## Y2ScCu2 in P4/mbm
DFT (r2SCAN) results
unscreened plasma energy of free electrons: 2.50 eV
least unscreened plasma energy over polarisations: 2.24 eV
lowest plasmon: 2.56 eV
width of clear window above plasmon: 0.00 eV
plasmonic quality −ε1/ε2 at 633 nm: 0.79
sunlight absorbed by an opaque piece: 39 %